{"compound": "GdY₃Te₄I₄", "space_group": "Cmm2, orthorhombic", "method": "r²SCAN", "crystallographic density Dx [g/cm^3]": 4.93, "energy relative to competing phases [meV per atom]": 1, "cohesion energy [eV per atom]": 4.21}
{"compound": "HeV₁₂Mo₂₄C₂₄", "space_group": "R-3, rhombohedral", "system": "spin-unpolarized", "method": "r²SCAN", "crystallographic density Dx [g/cm^3]": 8.04, "cohesion energy [eV per atom]": 6.35, "D(EF) [per eV per atom]": 0.479}
{"compound": "CdTi₂O₅", "space_group": "Cmcm, orthorhombic", "method": "r²SCAN", "crystallographic density Dx [g/cm^3]": 4.82, "energy relative to competing phases [meV per atom]": 50, "cohesion energy [eV per atom]": 5.86}
{"compound": "Y₃Te₂", "space_group": "Pnma, orthorhombic", "method": "r²SCAN+rVV10", "crystallographic density Dx [g/cm^3]": 6.12, "energy relative to competing phases [meV per atom]": -7, "cohesion energy [eV per atom]": 4.89, "D(EF) [per eV per atom]": 0.38}
{"compound": "BiOS", "space_group": "Cmce", "method": "optB86b-vdW", "crystallographic density Dx [g/cm^3]": 7.75}
{"compound": "NbMoSi4", "space_group": "P2", "method": "r²SCAN", "crystallographic density Dx [g/cm^3]": 5.99, "energy relative to competing phases [meV per atom]": 29, "cohesion energy [eV per atom]": 5.60, "D(EF) [per eV per atom]": 0.28}
{"compound": "Pd₂Zn₅", "space_group": "C2/c, monoclinic", "method": "r²SCAN", "crystallographic density Dx [g/cm^3]": 9.12, "energy relative to competing phases [meV per atom]": 33, "cohesion energy [eV per atom]": 2.60, "D(EF) [per eV per atom]": 0.28}
{"compound": "Ta₂B", "space_group": "I4/m, tetragonal", "method": "r²SCAN", "crystallographic density Dx [g/cm^3]": 15.23, "energy relative to competing phases [meV per atom]": 24, "cohesion energy [eV per atom]": 7.92, "D(EF) [per eV per atom]": 0.45, "measured": "Ta2B (I4/mcm): density = 15.16 g/cm³ (X-ray)"}
{"compound": "W₇Mo", "space_group": "Im-3m, cubic", "method": "r²SCAN", "crystallographic density Dx [g/cm^3]": 18.06, "energy relative to competing phases [meV per atom]": 8, "cohesion energy [eV per atom]": 7.67, "D(EF) [per eV per atom]": 0.38}
{"compound": "Cs₄TlI₅", "space_group": "I4, tetragonal", "method": "r²SCAN+rVV10", "crystallographic density Dx [g/cm^3]": 4.24, "energy relative to competing phases [meV per atom]": 46, "cohesion energy [eV per atom]": 2.80}
{"compound": "La₂ScSi₂", "space_group": "P4/mbm, tetragonal", "method": "r²SCAN+rVV10", "crystallographic density Dx [g/cm^3]": 4.96, "energy relative to competing phases [meV per atom]": 9, "cohesion energy [eV per atom]": 5.22, "D(EF) [per eV per atom]": 0.60}
{"compound": "Zn₁₆PO₁₅", "space_group": "Cm, monoclinic", "method": "B3LYP", "crystallographic density Dx [g/cm^3]": 5.37, "energy relative to competing phases [meV per atom]": 83}